Simulation summary

1. Sc4NiCu3 (space group P4/mmm): optB86b-vdW electronic density of states near the Fermi level (within about 0.2 eV) 0.759 states/eV per atom
2. WVS3Se (space group P3m1), ε_biax = +1% in the (0001) plane: LDA electronic density of states near the Fermi level (within about 0.2 eV) 0.416 states/eV per atom, spin polarisation in the vicinity of the Fermi level -37.60 %, largest local magnetic moment (spin contribution) 0.536 μB
3. Ca4CdAs (space group P4/mmm): LDA electronic density of states near the Fermi level (within about 0.2 eV) 0.446 states/eV per atom
4. CoRh2Ni (space group I-4m2), with the lattice vectors of CoRh2Pt: rMS-RPBEl electronic density of states near the Fermi level (within about 0.2 eV) 1.326 states/eV per atom, mean Fermi speed 2.232 10⁵ m/s, spin polarisation in the vicinity of the Fermi level -12.65 %, largest local magnetic moment (spin contribution) 2.195 μB
5. HfPdAgAl (space group F-43m), at 20 GPa: HSE06 electronic density of states near the Fermi level (within about 0.2 eV) 0.260 states/eV per atom, mean Fermi speed 6.615 10⁵ m/s
6. Ca2N2S (space group C2/c), +0.8% uniaxial strain parallel to [010]: PBEsol electronic density of states near the Fermi level (within about 0.2 eV) 0.507 states/eV per atom, energy difference ΔE with respect to the unstrained lattice 0.248 meV per atom, uniaxial stress σ (positive in tension) 0.540 GPa
7. CaCrMnP2 (space group I-4m2), ε_biax = +1.5% in the (100) plane: vdW-DF2 electronic density of states near the Fermi level (within about 0.2 eV) 0.514 states/eV per atom, spin polarisation in the vicinity of the Fermi level -6.51 %, largest local magnetic moment (spin contribution) 1.762 μB
8. Zr2CuZn (space group P4/mmm): HSE12s electronic density of states near the Fermi level (within about 0.2 eV) 0.887 states/eV per atom, mean Fermi speed 2.767 10⁵ m/s